Computed values

formula; space group; theory; remark; E_mix (ref. La3NbO7 and Lu3NbO7, both Cmcm) [meV per atom]
LaLu2NbO7; Cmcm; DFT-HSE06; doubtful: the cell and its end members may not have kept one structure; -38.94